Simulation summary

Q: What does PBE+D3(BJ) give for Sn2S3Se (Pmc21) (-1.2% uniaxial strain along [010])?
A: The energy relative to the unstrained cell is 1.249 meV/atom and the uniaxial stress, positive in tension is -1.353 GPa.

Task: estimate the PET-OMAD-S (machine-learned potential) result for delafossite CoPdO$_2$ (No. 166) (under uniaxial strain of +2.4% in the [11-20] direction, other dimensions fixed).
Answer: energy relative to the unstrained cell 5.753 meV/atom and uniaxial stress, positive in tension 7.430 GPa

Task: estimate the DFT-PBE result for rhombohedral In$_3$AlO$_6$ (No. 146) (-2% (10-10) biaxial strain).
Answer: energy relative to the unstrained cell 8.407 meV/atom and mean in-plane stress, positive in tension -5.466 GPa

Q: What does PET-OMat-S (machine-learned potential) give for a sheet of Hf2TiSe6 (-1% uniaxial strain along a shortest lattice vector)?
A: The energy relative to the unstrained cell is 0.786 meV/atom and the uniaxial stress, positive in tension is -0.640 N/m.

Q: What does PET-OMat-S (machine-learned potential) give for A15 vanadium-gallium (No. 223) (+2.25% strain applied along the [001] axis)?
A: The energy relative to the unstrained cell is -0.114 meV/atom and the uniaxial stress, positive in tension is 0.133 GPa.

Task: estimate the PET-OMat-S+D3(BJ) (machine-learned potential) result for monoclinic SnSSe (No. 8) (-1% (001) biaxial strain).
Answer: energy relative to the unstrained cell 1.001 meV/atom and mean in-plane stress, positive in tension -0.681 GPa

Task: estimate the PBE+D3(BJ) result for FePSe3 (R-3) (-3.6% biaxial strain in the (0001) plane) (remark: doubtful).
Answer: energy relative to the unstrained cell 23.84 meV/atom and mean in-plane stress, positive in tension -6.035 GPa

Task: estimate the PET-OMat-S (machine-learned potential) result for orthorhombic NiHfSi$_2$ (No. 31) (+2.25% (001) biaxial strain).
Answer: energy relative to the unstrained cell 10.13 meV/atom and mean in-plane stress, positive in tension 4.777 GPa